Simulation summary

When Ti3TaIn2 (P-3m1) is calculated with PBEsol+DMFT, the computed energy gap is 0.00 eV. We ran HSE12s on ZrRuNiIn (F-43m, No. 216) and found that its computed energy gap is 0.00 eV. When Ga2SeSTe (Cc, No. 9) is calculated with LDA, the computed energy gap is 1.63 eV. When MgPSe3 (R-3, No. 148) is calculated with HSEsol, the computed energy gap is 3.00 eV. We ran r2SCAN on the (110) facet of Al2CO (I-42d, No. 122) (6.2 Å slab) and found that its computed energy gap is 1.68 eV. When Nb12Ga6BC5 (P-31m, No. 162) is calculated with BEEF-vdW, the computed energy gap is 0.00 eV. We ran PBEsol on Co6SiGe3 (Cm, No. 8) and found that its computed energy gap is 0.00 eV. We ran HSE12s on the (10-11) facet of TiPt2Al4 (R-3m, No. 166) (10.9 Å slab) and found that its computed energy gap is 0.00 eV.